DFT results

Sr2Ni3CuP4 (space group P-4m2) was studied in DFT-r2SCAN, where its shear modulus equals 61.7 GPa, its Young's modulus equals 155 GPa, its Poisson ratio equals 0.26, its density equals 5.70 g/cm³, its hydrostatic bulk modulus equals 107 GPa and its universal anisotropy index equals 0.32.

erbium ruthenate pyrochlore was studied in DFT-r2SCAN, where its shear modulus equals 100 GPa, its Young's modulus equals 260 GPa, its Poisson ratio equals 0.30, its density equals 8.41 g/cm³, its hydrostatic bulk modulus equals 216 GPa and its universal anisotropy index equals 0.01.

Pd5Pt5Zn2 (space group C2/m) was studied in DFT-r2SCAN, where its shear modulus equals 59.1 GPa, its Young's modulus equals 162 GPa, its Poisson ratio equals 0.37, its density equals 15.3 g/cm³, its hydrostatic bulk modulus equals 210 GPa and its universal anisotropy index equals 0.91.

Ca2AgSn2 (space group C2/m) was studied in DFT-r2SCAN, where its shear modulus equals 29.5 GPa, its Young's modulus equals 73.7 GPa, its Poisson ratio equals 0.25, its density equals 5.23 g/cm³, its hydrostatic bulk modulus equals 48.5 GPa and its universal anisotropy index equals 0.13.

V4BC2 (space group Cmcm) was studied in DFT-r2SCAN, where its shear modulus equals 164 GPa, its Young's modulus equals 410 GPa, its Poisson ratio equals 0.25, its density equals 5.76 g/cm³, its hydrostatic bulk modulus equals 274 GPa and its universal anisotropy index equals 0.18.

Experimentally, WO3 (triclinic, P-1) has a density of 7.16 g/cm³. Within DFT-r2SCAN, tungsten(VI) oxide (space group P21/c) is found to have a shear modulus of 55.9 GPa, a Young's modulus of 133 GPa, a Poisson ratio of 0.19, a density of 7.03 g/cm³, a hydrostatic bulk modulus of 68.3 GPa and a universal anisotropy index of 0.72.

Within DFT-r2SCAN, Ru5AuAl6 (space group Immm) is found to have a shear modulus of 120 GPa, a Young's modulus of 303 GPa, a Poisson ratio of 0.26, a density of 8.83 g/cm³, a hydrostatic bulk modulus of 209 GPa and a universal anisotropy index of 0.02.

Y6Co2Ge (space group Immm) was studied in DFT-r2SCAN, where its shear modulus equals 28.1 GPa, its Young's modulus equals 72.3 GPa, its Poisson ratio equals 0.29, its density equals 5.42 g/cm³, its hydrostatic bulk modulus equals 56.6 GPa and its universal anisotropy index equals 0.20.

Within DFT-r2SCAN, NiPt4Ag (space group P4/mmm) is found to have a shear modulus of 76.0 GPa, a Young's modulus of 204 GPa, a Poisson ratio of 0.34, a density of 17.6 g/cm³, a hydrostatic bulk modulus of 218 GPa and a universal anisotropy index of 0.47.

Within DFT-r2SCAN, ordered Mg0.5Zn0.5Pt (space group I4/mmm) is found to have a shear modulus of 68.4 GPa, a Young's modulus of 180 GPa, a Poisson ratio of 0.32, a density of 13.5 g/cm³, a hydrostatic bulk modulus of 165 GPa and a universal anisotropy index of 0.98.

Zr2Ni9Al (space group P4/mmm) was studied in DFT-r2SCAN, where its shear modulus equals 89.5 GPa, its Young's modulus equals 232 GPa, its Poisson ratio equals 0.30, its density equals 8.38 g/cm³, its hydrostatic bulk modulus equals 192 GPa and its universal anisotropy index equals 0.51.

CuCdCl4·4H2O (space group P-1) was studied in r²SCAN+rVV10, where its shear modulus equals 12.0 GPa, its Young's modulus equals 31.5 GPa, its Poisson ratio equals 0.32, its density equals 2.93 g/cm³, its hydrostatic bulk modulus equals 27.2 GPa and its universal anisotropy index equals 0.64.

BaSrRu2Si2 (space group P4mm) was studied in r²SCAN+rVV10, where its shear modulus equals 22.8 GPa, its Young's modulus equals 53.3 GPa, its Poisson ratio equals 0.17, its density equals 4.99 g/cm³, its hydrostatic bulk modulus equals 13.0 GPa and its universal anisotropy index equals 7.8.

Experiment gives AgP2 (P21/c) a density of 5.01 g/cm³. Within DFT-r2SCAN, silver diphosphide (space group P21/c) is found to have a shear modulus of 29.5 GPa, a Young's modulus of 77.8 GPa, a Poisson ratio of 0.32, a density of 4.96 g/cm³, a hydrostatic bulk modulus of 71.4 GPa and a universal anisotropy index of 2.0.

NiFeTeO6 (space group P42nm) was studied in r²SCAN+U, where its shear modulus equals 77.8 GPa, its Young's modulus equals 205 GPa, its Poisson ratio equals 0.32, its density equals 5.92 g/cm³, its hydrostatic bulk modulus equals 181 GPa and its universal anisotropy index equals 1.5.

Ca4Pt (space group Cmce) was studied in r²SCAN+rVV10, where its shear modulus equals 11.2 GPa, its Young's modulus equals 28.9 GPa, its Poisson ratio equals 0.29, its density equals 3.26 g/cm³, its hydrostatic bulk modulus equals 22.7 GPa and its universal anisotropy index equals 0.66.